DFT results

| Formula | Space group | System | Method | Result |
|---|---|---|---|---|
| Ge₃Sn | No. 160 | - | PET-OMAD-S (machine-learned potential) | formation energy from the elements 0.05 eV per atom |
| Al₃As₂P | No. 164 | - | GFN1-xTB (tight binding) | bulk modulus 89 GPa |
| Fe₂Se₄Sr | No. 87 | - | HSE06 | net spin moment 0.86 μB/atom |
| ClHoIn₂O₄ | No. 123 | lattice fixed to that of HoBi₂O₄Cl | PBEsol | net spin moment 0.51 μB/atom |
| BiO₄Sc | No. 65 | - | PBEsol | Debye temperature (elastic) 461.1 K; harmonic average of the effective mass of holes over crystal directions 1.595 m0 |
| C₄Hf₅MoN₂ | No. 12 | - | PET-OMat-S (machine-learned potential) | VRH shear modulus G 175.3 GPa; Hill-averaged Young's modulus 426.8 GPa; Hill-averaged Poisson ratio 0.218; polycrystalline longitudinal sound velocity 6.258 km s⁻¹; transverse elastic wave velocity in the polycrystal 3.760 km s⁻¹; Debye temperature (elastic) 542.6 K |
| Co₄Cu | No. 166 | - | BEEF-vdW | net spin moment 1.28 μB/atom |
| CGePb₂ | No. 160 | - | WC | density of states within about 0.2 eV of the Fermi energy 0.241 states/eV per atom; Fermi velocity averaged over the Fermi surface 5.681 10⁵ m/s |